Simulation summary

IrCl2_ad → IrCl_ad + Cl_ad on IrSi (011) (Si-terminated, axes b < a < c)
functional: harmonic transition-state theory on RPBE//rev-vdW-DF2
remark: the saddle has no imaginary mode on a rigid slab
base-10 logarithm of the forward reaction rate constant in s⁻¹ at 200 °C: 12.6
base-10 logarithm of the forward reaction rate constant in s⁻¹ at 300 °C: 12.5
base-10 logarithm of the forward reaction rate constant in s⁻¹ at 400 °C: 12.5
log10 of the reverse reaction rate per site in s⁻¹ at unit coverages and 300 °C: 6.8

reaction C2* → 2 C* on Si-terminated tetragonal MoSi2(112)
functional: harmonic transition-state theory on r2SCAN+rVV10//rev-vdW-DF2
remark: the same calculation in rev-vdW-DF2 missed its lab check on barriers; the surface itself rearranges; a much lower path may exist
base-10 logarithm of the forward reaction rate constant in s⁻¹ at 200 °C: -9.0
base-10 logarithm of the forward reaction rate constant in s⁻¹ at 300 °C: -5.1
base-10 logarithm of the forward reaction rate constant in s⁻¹ at 400 °C: -2.4
log10 of the reverse reaction rate per site in s⁻¹ at unit coverages and 300 °C: -0.2